[PBEsol on HSE06 geometries] diamond cubic Si [Fd-3m], S on Si's site next to interstitial Ni, charge +1, spin 1/2, about C1 symmetry, nucleus: Si with 4 Si at 2.34 to 2.36 Å, 7.01 Å from the atom with the most spin (remark: the isotropic part lacks core polarization): ²⁹Si isotropic hf coupling (Axx + Ayy + Azz)/3 = -13.0 MHz, axial component b of the ²⁹Si hyperfine tensor (A∥ = a + 2b) = -0.50 MHz
[DD-PBE0 on HSE06 geometries] 4H-SiC, Ge–B complex (Ge_Si–B_Si), 4H polytype, charge 0, spin 1/2, on the hexagonal site of Si and the hexagonal site of Si, about C1 symmetry, nucleus: Si with 4 C at 1.86 to 1.89 Å, 1.86 Å from the atom with the most spin, the lower in isotropic coupling's size of 2 such (remark: the isotropic part lacks core polarization): ²⁹Si isotropic hf coupling (Axx + Ayy + Azz)/3 = 22.9 MHz, axial component b of the ²⁹Si hyperfine tensor (A∥ = a + 2b) = 0.45 MHz